DFT results

SnSi₂O₆ in C2/c by DFT-r2SCAN → density 4.12 g/cm³, energy above competing phases 51 meV/atom, cohesive energy 5.85 eV/atom
SrGe(PO4)2 in C2/m by DFT-r2SCAN → density 3.97 g/cm³, energy above competing phases -23 meV/atom, cohesive energy 5.46 eV/atom